(101)-oriented α-cristobalite SiO2 capped with 4.9 Cl atoms per nm² of surface, reaction Ru(tmm)(CO)3 → Ru(tmm)(CO)2* + CO (Ru(tmm)(CO)3 = tricarbonyl(trimethylenemethane)ruthenium), surface cell area 1.63 nm², p = 10 Pa by transition-state theory on ωB97M-V//r²SCAN+rVV10 (remark: r2SCAN+rVV10 missed its lab check on sticking probabilities) → log10 of the net rate per site in s⁻¹ at 150 °C, for this reaction in the absence of competing ones -13.2, log10 of the net rate per site in s⁻¹ at 250 °C, for this reaction in the absence of competing ones -10.5, log10 of the net rate per site in s⁻¹ at 350 °C, for this reaction in the absence of competing ones -8.6, log10 of the net rate per site in s⁻¹ at 450 °C, for this reaction in the absence of competing ones -7.3
two-atom system of uncharged Zn and Cs in free space, lowest-energy electronic state found by scalar-relativistic r²SCAN → energy spacing of the two most stable electronic configurations identified at an interatomic distance of 1.2 Å 0.63 eV, energy spacing of the two most stable electronic configurations identified at an interatomic distance of 1.3 Å 0.57 eV, energy spacing of the two most stable electronic configurations identified at an interatomic distance of 1.4 Å 0.56 eV, energy spacing of the two most stable electronic configurations identified at an interatomic distance of 1.5 Å 0.60 eV, energy spacing of the two most stable electronic configurations identified at an interatomic distance of 1.6 Å 0.68 eV, energy spacing of the two most stable electronic configurations identified at an interatomic distance of 1.8 Å 0.90 eV
H2S adsorbed on fluorinated monoclinic HfO2(-111), with 18.3 F per nm², coverage 0.76 per nm², intact by r²SCAN+rVV10 (remark: the surface is metastable, as it has a lower form; a bond of the surface opens) → deformation energy of the surface 0.40 eV, E_def(adsorbate) 0.00 eV, adsorbate-surface interaction energy E_int at the adsorbed geometry -1.06 eV, non-local dispersion part of the adsorption energy -0.20 eV, adsorption ΔZPE 0.10 eV, highest adsorbate harmonic frequency 2698 cm⁻¹
gaseous RuH(CO)4⁺, singlet, cation of: tetracarbonylhydridoruthenium by ωB97X-D3(BJ) → distance between Ru and H 1.532 Å, central atom–ligand distance d(Ru–C) 1.987 Å, smallest angle between two Ru–C bonds at the same Ru atom 90 °, maximum bond angle θ(C-Ru-C) 173 °, C-Ru-H bond angle 86 °
P42/nmc polymorph of ZrO2 with an overall cation-site Y occupancy of 12.5%, a compensating O-site vacancy fraction of 3.12% and the dopants ordered to fill contiguous cation planes one at a time, perpendicular to the polar polymorph's c axis, Zr28Y4O62 supercell, cell shape and volume relaxed to zero stress by r²SCAN+rVV10 (remark: the tetragonal cell is distorted, and is tetragonal only on average; the cell is held, and may deform if free; the atoms moved further after the cell was relaxed, which leaves some stress) → average Born effective charge of Y 4.01 e, average Born effective charge of Zr 5.37 e, average Born effective charge of O -2.68 e
reaction RhCp(CO)2* → Rh(cyclo[CCHCHCHCH])(CO)2* + H* on Rh(111) precovered with 1.3 (Cp) per nm², periodic surface cell of 1.57 square nanometres by harmonic transition-state theory on r²SCAN+rVV10//rev-vdW-DF2 (remark: the same calculation in rev-vdW-DF2 missed its lab check on clean surfaces' barriers; the barrier may be too high, as the path starts above the reactants' lowest state; the slab's lower magnetic state isn't used; may be too fast, as any rise to the separated fragments isn't counted) → log10 of the reactive sticking coefficient at 300 °C, neglecting site blocking by the layer 0.0
vacant O site near the interface of SiO2 on both polar faces of GaN, amorphous SiO2 on GaN(0001) (Ga face), interface no. 1, 3.6 Å from the interface into the SiO2, site with 2 Si nearest neighbours by TASK (remark: one site in one model; a nearby site is lower; a lower state of another sort isn't counted; not converged with the cell's size; the same calculation in HSE06 missed its lab check) → thermodynamic charge-state transition energy (+2/0) from the valence band top of GaN 1.99 eV
gas-phase reaction Hf(CH3O)(MeCp)2(CH3) + cyclo[NHSiH2NHSiH2] → Hf(cyclo[NSiH2NHSiH2])(MeCp)2(CH3) + CH3OH, second reactant: a molecular model of a silazane ring of two Si; surface modeled: silicon nitride by ωB97M-V//ωB97X-D3(BJ) → Eckart tunnelling factor κ at 100 °C for the highest TS 1.5, Eckart tunnelling factor κ at 200 °C for the highest TS 1.3, Eckart tunnelling factor κ at 300 °C for the highest TS 1.2, Eckart tunnelling factor κ at 400 °C for the highest TS 1.2
TaN [P-6m2], C migration by the interstitial mechanism, at rest C takes a site of N and pushes that atom out by DFT-r2SCAN (remark: not checked against measurements; a lower path may have been missed) → energy barrier to diffusion parallel to the (001) plane uncorrected for zero-point vibrations 2.76 eV, zero-point-corrected activation energy for migration in the (001) plane 2.68 eV
O adatom on a freestanding GaTe monolayer by r²SCAN+rVV10 (remark: the same atoms are lower as another defect; not checked against measurements) → neutral defect formation energy referenced to O2 gas -0.72 eV
two-atom system of uncharged Sr and Bi in free space, lowest-energy state found, zero impact parameter, as a function of c.m. collision energy by scalar-relativistic ωB97M-V (remark: not checked against measurements) → classical turning point at 300 eV 0.997 Å, classical turning point at 1000 eV 0.738 Å, classical turning point at 3000 eV 0.534 Å
Nb [Im-3m, #229], freestanding 1.34-nm-diameter nanowire oriented along the [110] direction, 36 atoms per unit cell by DFT-r2SCAN (remark: magnetic here, unlike the bulk, perhaps spuriously) → mean change in bond length after relaxation, relative to the as-cut structure -2.1 %, maximum internuclear distance across the wire 12.1 Å
InGaZnO4 in the amorphous phase, O atom (bonded to 1 In, 1 Ga and 1 Zn at 1.82 to 2.10 Å) (the higher in coupling of 2 such), quenched, defect-free, sample ID 5 by r²SCAN with semicore states (remark: such values missed their lab check; a learned potential made the glass) → ¹⁷O quadrupolar coupling constant C_Q 5.82 MHz
Si(nPr)(OMe)3 adsorbed on TiN(111), with a full layer of O in the places of the next N, and H on one O in three, coverage 0.62 × 10¹⁴ cm⁻², molecular state by rev-vdW-DF2 (remark: not checked against measurements; an idealized termination) → adsorption energy (negative if bound) -1.06 eV
clean RuAl(110) slab, O atom (bonded to N, and to Ru of the surface) of intact adsorbed Co(CO)3(NO), surface coverage 1.00 nm⁻² by RPBE ΔSCF on r²SCAN+rVV10 geometries (remark: not checked against measurements; at best metastable, as a reacted form is lower) → BE(O 1s) + Φ(adsorbate-free surface) − BE(O 1s, O bonded to N in Co(CO)3(NO) gas) -4.63 eV
AlCo [Pm-3m, #221], freestanding 1.27-nm-diameter nanowire oriented along the [100] direction, 32 atoms per unit cell, composition Al16Co16, T = 300 K, transport along the wire axis by DFT-PBEsol (remark: not checked against measurements) → Sharvin conductance at a Fermi-level offset of -0.2 eV 12.4 G₀, Sharvin conductance at a Fermi-level offset of -0.1 eV 10.6 G₀, Sharvin conductance at a Fermi-level offset of +0.1 eV 10.4 G₀, Sharvin conductance at a Fermi-level offset of +0.2 eV 11.9 G₀
vacant C site near the SiO2/4H-SiC interface, SiO2 on both polar faces, 1.3 Å deep in 4H-SiC from interface 1, SiO2 on the (0001) Si face, 4-fold Si-coordinated site by DFT-r2SCAN (remark: one site in one model; shallow levels aren't counted; the defect moves or rebonds away from this site; includes a wider rearrangement of the stack) → stable charge state at the VBM of 4H-SiC 2 e, equilibrium defect charge with E_F aligned to the bottom of the conduction band of 4H-SiC -2 e
Fe [Im-3m, #229], cleavage along a (110) plane doped with Pd at Fe sites, Γ_Pd = 4.55 nm⁻² (1 per 4 primitive 2D cells), cell charge q = 0, cleaved between atomic planes spaced by 1.97 Å by RPBE on rescaled PBEsol geometries (remark: not checked against measurements) → ideal work of separation to form two relaxed surfaces 3.86 J m⁻²
3-layer stack of GaSe in AbbA BccB AbbA stacking, atomic planes listed from the bottom, A/B/C for anions and a/b/c for cations by HSE06 on r²SCAN+rVV10 geometries (remark: not checked against measurements) → VBM vs. upper vacuum level (at 0.12 of Γ→M) -5.805 eV, projected weight of the highest-energy valence band state on layer 1 from the bottom 24 %, projected weight of the highest-energy valence band state on layer 2 from the bottom 51 %, projected weight of the highest-energy valence band state on layer 3 from the bottom 24 %, E_C(Γ) − E_vac,top -3.566 eV, layer 1 character of the conduction-band minimum (bottom layer = 1) 29 %
SiH3SiH2* dissociation into SiH3* and SiH2* on Ru(10-15) by harmonic transition-state theory on rev-vdW-DF2 (remark: this method missed its lab check on barriers; an adsorbate has partly split; a lower path, on which other bonds change too, may exist) → log10 k_f(200 °C) in s⁻¹ 9.6, log10 k_f(300 °C) in s⁻¹ 10.2, log10 k_f(400 °C) in s⁻¹ 10.6
gas-phase dissociative ionization e⁻ + ZnMe(nPr) → ZnMe⁺ + nPr + 2 e⁻ by r²SCAN-D4//ωB97X-D3(BJ) (remark: not checked against measurements) → thermochemical reaction threshold ΔE(0 K) 10.13 eV
amorphous In-Ga-Zn oxide (In:Ga:Zn = 5:1:3), O atom (bonded to 2 In and 1 Ga at 1.82 to 2.13 Å), defect-free, quenched sample 4 by HSE06 on r²SCAN geometries (remark: such values missed their lab check; a learned potential made the glass) → ¹⁷O quadrupolar coupling constant C_Q 5.75 MHz
clean CoSi2(111) surface with Si–Co–Si trilayer termination, intact adsorbed O3, surface coverage 0.91 nm⁻² by r²SCAN on r²SCAN+rVV10 geometries (remark: at best metastable, as a reacted form is lower) → adsorbate-modified work function 5.31 eV
the Σ5 (310)[001] symmetric tilt grain boundary in diamond-cubic C by DFT-HSE06 (remark: not checked against measurements) → work of separation into two free surfaces 9.29 J m⁻²